compound, space group, system, method, remark, surface energy [J/m²]
rubidium lithium cadmium sulfide (RbLiCdS2), "C2/m, No. 12", "(010)-oriented surface, 4.2 Å thick", PET-OMAD-S (machine-learned potential), -, 0.37
Mg-Y compound Mg5Y, "R32, No. 155", "(10-10)-oriented surface, 4.8 Å thick", DFT (r2SCAN), doubtful: it includes the strain energy of another functional's geometry, 0.78
gallium niobium oxide (GaNbO4), "I41md, No. 109", "(110)-oriented surface, 4.6 Å thick", DFT-PBEsol, -, 0.82
mercury zinc telluride (Hg2Zn3Te5), "R3m, No. 160", "(11-20)-oriented surface, 6.6 Å thick", DFT (r2SCAN), -, 0.23